{"compound": "tetragonal BeBr4Cu2", "space_group": "No. 121", "system": "S_Br center, 1 out of 20", "method": "r2SCAN", "ΔE_sub [eV]": 0.78}
{"compound": "In9Sn2Bi", "space_group": "P4/mmm", "system": "neutral In-on-Sn antisite, 24-atom cell", "method": "r2SCAN", "remark": "doubtful: the cells may differ in a second way, such as a distortion that only some of them made, so their differences needn't come from the stated change", "density of electronic states g(E) within roughly 0.4 eV on either side of the Fermi level [states/eV per atom]": 0.465}
{"compound": "cubic GaRhTiV", "space_group": "No. 216", "system": "Ag_Rh center, 1 out of 8", "method": "r2SCAN", "net spin magnetic moment per cell [μB]": 25.94, "maximum local spin moment [μB]": 2.498}
{"compound": "orthorhombic CuS3ScSn", "space_group": "No. 36", "method": "MACE-MPA-0 (machine-learned potential)", "lowest optical phonon frequency at Γ (imaginary shown as negative) [1/cm]": 28.08}
{"compound": "tetragonal Ni3P4RuY2", "space_group": "No. 115", "system": "As_P center (site 2 of 3), 1 out of 16", "method": "r2SCAN", "ΔE_sub [eV]": 0.66}
{"compound": "tetragonal FeRu2V5", "space_group": "No. 139", "method": "r2SCAN", "density of electronic states g(E) within roughly 0.2 eV on either side of the Fermi level [states/eV per atom]": 0.717}
{"compound": "BiSb2Te4", "space_group": "R-3m", "method": "LDA", "volume per atom [A^3/atom]": 31.3}
{"compound": "InRh2Ta2", "system": "thin (001)-oriented layer, ≈8-Å-thick layer with the outermost Ta substituted by V, indices in the ordered crystal's lattice basis", "method": "r2SCAN", "work function Φ [eV]": 3.86}
{"compound": "tetragonal NbZn3Zr4", "space_group": "No. 123", "system": "Na_Zr center (next to 4 Nb, 4 Zn and 6 Zr), 25% Na doping", "method": "optB88-vdW", "density of electronic states g(E) within roughly 0.4 eV on either side of the Fermi level [states/eV per atom]": 0.881}
{"compound": "LaY14Zr", "space_group": "P4/mmm", "system": "neutral Y vacancy (site 2 of 5), 32-atom cell", "method": "r2SCAN", "density of electronic states g(E) within roughly 0.4 eV on either side of the Fermi level [states/eV per atom]": 1.605}
{"compound": "monoclinic Nb2PtS4Se2", "space_group": "No. 12", "method": "rVV10", "volume per atom [A^3/atom]": 20.9}
{"compound": "triclinic Bi4O11V2", "space_group": "No. 2", "system": "W_V center, 1 out of 4", "method": "HSE06", "remark": "doubtful: differences from other cells or methods may come from unequal k-meshes, smearings or other settings", "maximum local spin moment [μB]": 0.734}